Simulation summary

| crystal | symmetry | case | functional | remark | result | experimental value |
|---|---|---|---|---|---|---|
| cubic TiCu7 | Fm-3m, #225 | - | DFT-PBEsol | - | volume 12.0 Å³/atom | - |
| ZrTaSi2Te2 | Imma | - | HSE06+D3(BJ) | - | average DOS within approximately ±0.4 eV of the Fermi level 0.261 states/eV per atom; G_VRH 58.18 GPa; Hill-averaged Young's modulus 140.3 GPa; highest Gamma-point phonon wavenumber of the calculated cell 422.3 cm-1; enthalpy of mixing ΔH_mix from the P4/nmm end members TaSiTe and ZrSiTe 16.92 meV per atom; Poisson's ratio (Voigt–Reuss–Hill average) 0.206 | - |
| rhombohedral GaPbS | R-3m, #166 | - | rev-vdW-DF2 | - | ΔE_f -0.35 eV per atom | - |
| hexagonal potassium antimonide | - | - | DFT-r2SCAN | - | calculated lowest direct bandgap 0.823 eV | band gap = 1.1 eV (hexagonal, Na3As type, n-type) |
| tetragonal Mg4Mn4SiGe3 | I4mm, #107 | - | DFT-PBEsol | - | volume 15.6 Å³/atom | - |
| cubic Ru3Rh | Pm-3m, #221 | - | PET-OMAD-S (machine-learned potential) | - | ΔE_f 0.10 eV per atom | - |
| tetragonal AgCu5 | P4/mmm, #123 | - | DFT-r2SCAN | - | ΔE_f 0.06 eV per atom | - |
| tetragonal YIn2GaN4 | P-42m, #111 | constrained to the YScIn2N4 lattice | DFT-r2SCAN | doubtful: two programs disagree under PBEsol | average electronic part of the relative permittivity 7.175; static refractive index n(0) averaged over directions 2.679 | - |
| cubic BeCd3S4 | P-43m, #215 | - | DFT-r2SCAN | without LO-TO splitting | highest optical phonon frequency at Γ 454 cm-1 | - |
| monoclinic molybdenum diarsenide | C2/m, #12 | uniaxial [001] strain of +4.5% | DFT-r2SCAN | without LO-TO splitting | highest optical phonon frequency at Γ 298 cm-1 | - |
| tetragonal NiAu | P4/nmm, #129 | - | DFT (LDA) | - | magnetic moment 0.23 μ_B/atom | - |
| trigonal InAl3As2P2 | P3m1, #156 | - | DFT-HSE06 | without LO-TO splitting | highest optical phonon frequency at Γ 454 cm-1 | - |
| rhombohedral AlYO3 | R-3, #148 | - | WC | - | hole eff. mass (directional harmonic avg.) 1.664 m0 | - |
| orthorhombic HfZrSi | Ima2, #46 | - | DFT (LDA) | - | average DOS within approximately ±0.2 eV of the Fermi level 0.463 states/eV per atom | - |
| monoclinic BiSbSe3 | P2_1/m, #11 | - | DFT (LDA) | - | ΔE_f -0.22 eV per atom | - |
| ZnTl2Se4 | I-4 | - | r2SCAN+D3(BJ) | - | electron band mass 0.08 m0 | - |
| tetragonal Ti4Pt4SnSi3 | I-42m, #121 | - | DFT-PBEsol | without LO-TO splitting | highest optical phonon frequency at Γ 358 cm-1 | - |
| monoclinic gallium(III) oxide | - | (010) plane strained biaxially by +3% | vdW-DF3-opt1 | - | elastic strain energy 18.40 meV per atom; mean in-plane stress (negative in compression) 9.613 GPa | - |
| orthorhombic BaSrZr2O6 | Imm2, #44 | - | SevenNet-l3i5+D3(BJ) (machine-learned potential) | - | volume 14.6 Å³/atom | - |
| monoclinic LiAs3O8 | C2/m, #12 | - | DFT-PBEsol | doubtful: two programs disagree under PBEsol | volume 12.2 Å³/atom | - |
| theta-manganese mononitride | - | (001) plane strained biaxially by +1.6% | DFT-r2SCAN | - | volume 9.4 Å³/atom | - |
| Y2LiSi2 | P4/mbm | - | PET-OMAD-S (machine-learned potential) | - | volume 20.8 Å³/atom | - |
| tetragonal Ta3Cr | P4/mmm, #123 | (100) plane strained biaxially by -2% | PET-OMat-S (machine-learned potential) | - | frequency of the lowest Γ-point optical mode (negative values denote imaginary frequencies) 90.66 cm-1 | - |
| monoclinic Mg3Zn3S2Te3Se | Cm, #8 | - | DFT-r2SCAN | - | hole eff. mass (directional harmonic avg.) 0.526 m0; highest Gamma-point phonon wavenumber of the calculated cell 330.1 cm-1; enthalpy of mixing ΔH_mix from the Cm end members Mg3Zn3S2Te4 and Mg3Zn3S2Se4 17.29 meV per atom | - |
| orthorhombic Sr2Al3Ge | Pmm2, #25 | - | AM05 | - | ΔE_f -0.30 eV per atom | - |
| bct indium | - | uniaxial [001] strain of +1% | DFT (LDA) | - | basal-plane ρλ 7.725 10⁻¹⁶ Ω m²; ρλ product along [001] 7.329 10⁻¹⁶ Ω m² | - |
| tetragonal magnesium telluride | P4_2/mnm, #136 | pressure: 0.5 GPa | evGW@r2SCAN | - | calculated band gap E_g 4.46 eV | MgTe (phase not stated) at ambient pressure: band gap = 3.49 eV |
| triclinic Rb2SeSO5 | P1, #1 | - | DFT (LDA) | doubtful | electron band mass 3.33 m0 | - |
| rhombohedral Ta2RuAl3 | R-3m, #166 | - | DFT-r2SCAN | - | average DOS within approximately ±0.2 eV of the Fermi level 0.694 states/eV per atom; directionally averaged bare plasma frequency 4.143 eV; in-plane Drude plasma frequency 4.364 eV; c-axis unscreened plasma energy 3.661 eV; orientationally averaged ρλ figure of merit 12.10 10⁻¹⁶ Ω m²; basal-plane ρλ 10.75 10⁻¹⁶ Ω m² | - |
| monoclinic InAl2As2Sb | Pm, #6 | - | SOGGA11 | - | volume 26.5 Å³/atom | - |
| In4NP2As | R3m | at 2 GPa | DFT-PBEsol | - | average DOS within approximately ±0.2 eV of the Fermi level 0.083 states/eV per atom | - |
| orthorhombic V2TaMoSi4 | Pmm2, #25 | - | TPSS | - | calculated band gap E_g 0.00 eV | - |